V_O–N complex near the a-Al2O3/a-InGaZn4O7 interface, 1.9 Å from interface 1 on the amorphous Al2O3 side | TASK (remark: one site in one model; a metastable level in HSE06; the defect moves or rebonds away from this site; includes a wider rearrangement of the stack; its depth differs with its charge; the same calculation in HSE06 missed its lab check) | defect level (+3/+2) above EV of a-InGaZn4O7 1.02 eV